Computed values

MnAgAu (Pnma, orthorhombic), transition: Curie
functional: PBE force theorem
force-theorem Weiss temperature: 879 K
spin-wave bandwidth (magnetic force theorem): 152 meV
spin-wave stiffness D from the magnetic force theorem: 309 meV Å²

Ca2Fe3O8 (P-1, triclinic)
functional: r2SCAN
maximum on-site magnetic moment: 2.97 μ_B
saturation magnetisation μ_0M_s: 0.00 T

Ba2ThGeO6 (Fm-3m, cubic)
functional: r2SCAN
ρ: 7.53 g/cm³
energy relative to the most stable decomposition products: 126 meV per atom
atomisation energy per atom: 6.13 eV per atom

TlCuPSe3 (P21/c, monoclinic)
functional: r2SCAN
energy released on O2 uptake: 5.62 eV per molecule
first-step gravimetric O2 capacity: 9.0 %